Q: What does DFT (PBEsol) give for a neutral C vacancy in rock-salt NbC (space group Fm-3m) (54-atom cell, C-rich) (remark: doubtful)?
A: The E_form is 0.06 eV.

Q: What does HSE06 hybrid DFT give for a sheet of In8Te4Se3S (remark: doubtful: it includes the strain energy of another functional's geometry)?
A: The mixing energy relative to isostructural In2TeSe and In2TeS sheets is -0.366 meV/atom.